Computed values

- 3R-tantalum carbosulfide, +3% isotropic strain within the (0001) plane: r2SCAN+rVV10 electronic density of states near the Fermi level (within about 0.2 eV) 0.270 states/eV per atom
- wurtzite BP (P63mc), +6.75% shear strain between [1-100] and [11-20]: PBE0-1/3 theoretical bandgap 2.07 eV; vs experiment: unstrained BP (F-43m): band gap 2.0 eV (298 K)
- orthorhombic CrAg$_{5}$ (#65), 120° spiral magnetic order: LDA electronic density of states near the Fermi level (within about 0.4 eV) 0.392 states/eV per atom, largest local magnetic moment (spin contribution) 3.639 μ_B, energy relative to the ferromagnetically initialized state -1.147 meV per Cr atom
- rhombohedral Ca$_{2}$AuO$_{2}$I (#166), -0.75% isotropic strain within the (10$\bar{1}$0) plane: PET-MAD-S 1.6+D3(BJ) (machine-learned potential) cell volume per atom 20.9 Å3/atom
- trigonal TiZrTaSe$_{6}$ (#156): BEEF-vdW electronic density of states near the Fermi level (within about 0.2 eV) 0.410 states/eV per atom
- monoclinic GeSi$_{13}$ (#8): LDA cell volume per atom 19.7 Å3/atom
- Nb8Tl (I4/mmm): PBEsol bulk modulus B$_{0}$ 171 GPa
- rhombohedral InTlF$_{6}$ (#148): PET-MAD-S 1.6 (machine-learned potential) ΔE$_{f}$ -2.41 eV atom⁻¹
- TaFeB2 (Pnma): PET-OMat-S (machine-learned potential) θ$_{D}$ from elastic constants 623.9 K
- trigonal NiPt$_{3}$O$_{8}$ (#164): PBEsol+DMFT theoretical bandgap 0.00 eV
- monoclinic HgInSb (#12): PBEsol cell volume per atom 25.8 Å3/atom
- La6GePb2 (Amm2): r²SCAN mass density 7.430 g/cm3, avg. NN distance r$_{NN}$ 3.176 angstrom, lattice parameter along the a axis 4.517 angstrom, unit cell dimension b 14.84 angstrom, unit cell dimension c 8.805 angstrom, ⟨d⟩ from the Pb site to its 9 NNs 3.437 angstrom